First-principles data

ωB97M-V//ωB97X-D3(BJ) gives the gas-phase dissociation ZrClBr2 → ZrClBr + Br (remark: not checked against measurements) a dissociation energy at 0 K of 4.50 eV. B2GP-PLYP-D3(BJ)//ωB97X-D3(BJ) gives the gas-phase dissociation MeC≡CMe → CH3CC + CH3 (parent molecule: 2-butyne) (remark: not checked against measurements) a dissociation energy at 0 K of 5.44 eV. B2GP-PLYP-D3(BJ)//ωB97X-D3(BJ) predicts that the gas-phase dissociation NHtBu → NtBu + H (parent molecule: tert-butylaminyl radical) (remark: not checked against measurements) has a dissociation energy at 0 K of 3.57 eV. B2GP-PLYP-D3(BJ)//ωB97X-D3(BJ) predicts that the gas-phase dissociation ZrCl3(OMe) → ZrCl3 + OCH3 (remark: not checked against measurements) has a dissociation energy at 0 K of 5.11 eV. PBE0-D3(BJ)//ωB97X-D3(BJ) predicts that Ga(NCO) → Ga + NCO (gas phase) (remark: not checked against measurements) has a dissociation energy at 0 K of 4.59 eV. B2GP-PLYP-D3(BJ)//ωB97X-D3(BJ) gives the gas-phase dissociation RhCp2 → RhCp + Cp (remark: not checked against measurements) a dissociation energy at 0 K of 4.13 eV. B2GP-PLYP-D3(BJ)//ωB97X-D3(BJ) predicts that the reaction ZrI3(g) → ZrI2(g) + I(g) (remark: not checked against measurements) has a dissociation energy at 0 K of 3.87 eV. CCSD(T)//ωB97X-D3(BJ) gives the reaction RuH(g) → Ru(g) + H(g) (remark: not checked against measurements; an atom's spin-orbit lowering may be too small) a dissociation energy at 0 K of 2.63 eV. B2GP-PLYP-D3(BJ)//ωB97X-D3(BJ) predicts that the reaction CF3O(g) → CF3(g) + O(g) (parent molecule: trifluoromethoxy radical) (remark: not checked against measurements) has a dissociation energy at 0 K of 4.05 eV. r2SCAN-D4//ωB97X-D3(BJ) predicts that the gas-phase dissociation As(NH2) → As + NH2 (remark: not checked against measurements; a ground state's spin is unsure) has a dissociation energy at 0 K of 2.60 eV. B2GP-PLYP-D3(BJ)//ωB97X-D3(BJ) gives the gas-phase dissociation Al(iPr)2 → Al(iPr) + iPr (remark: not checked against measurements) a dissociation energy at 0 K of 1.44 eV. ωB97M-V//ωB97X-D3(BJ) predicts that the reaction LuH2(g) → LuH(g) + H(g) (remark: not checked against measurements) has a dissociation energy at 0 K of 2.22 eV. r2SCAN-D4//ωB97X-D3(BJ) gives the gas-phase dissociation BH2Br → BHBr + H (remark: not checked against measurements) a dissociation energy at 0 K of 4.21 eV. r2SCAN-D4//ωB97X-D3(BJ) predicts that the gas-phase homolysis Ca(C3H5) → Ca + C3H5• (allyl) (remark: not checked against measurements) has a dissociation energy at 0 K of 1.82 eV. r2SCAN-D4//ωB97X-D3(BJ) predicts that the gas-phase dissociation SiCl4(NHMe2) → SiCl3(NHMe2) + Cl (remark: not checked against measurements) has a dissociation energy at 0 K of 4.06 eV. B2GP-PLYP-D3(BJ)//ωB97X-D3(BJ) gives the gas-phase dissociation AlCl3(NCMe) → AlCl3 + MeCN (NCMe: acetonitrile) (remark: not checked against measurements) a dissociation energy at 0 K of 1.27 eV.